DFT results

We ran ωB97X-D3(BJ) on the reaction of HfI4 with SiHCl3 to form Hf(SiCl3)I3 and HI in the gas phase (remark: an atom bridges the metal and another atom in the product) and found that its interatomic distance R(Hf-Si) of the newly created bond in the first product is 2.63 Å, its Mayer bond order (MBO) of the newly formed Hf–Si bond in the first product is 0.79 and its Hirshfeld charge q(Hf) in the first product is 0.35 e.